First-principles data

HSE06 on r²SCAN+rVV10 geometries gives 2H-phase MoS2 (P63/mmc) with 12.5% substitution of V for Mo (dopant density 2.3×10²¹ cm⁻³) (layered crystal in bulk form, neutral dopant superlattice, r2SCAN+rVV10 cell parameters of the undoped host, SOC excluded) (remark: not checked against measurements) an energy of the conduction valley at K relative to the band edge (undoped host) of 0.002 eV and a change on doping in the energy of the conduction valley at K relative to the band edge of -0.080 eV. LAK on r²SCAN+rVV10 geometries predicts that Mo-site-doped 2H-MoTe2 (P63/mmc) with an atomic ratio Nb/(Mo + Nb) of 3.12% (4.1×10²⁰ cm⁻³) (layered crystal in bulk form, neutral dopant superlattice, r2SCAN+rVV10 cell parameters of the undoped host, SOC excluded) (remark: not checked against measurements) has an energy of the conduction valley at K relative to the band edge (undoped host) of 0.171 eV, a change on doping in the energy of the conduction valley at K relative to the band edge of 0.006 eV, a depth of the valence valley at K below the valence band edge (undoped host) of 0.025 eV and a change on doping in the depth of the valence valley at K below the valence band edge of -0.016 eV.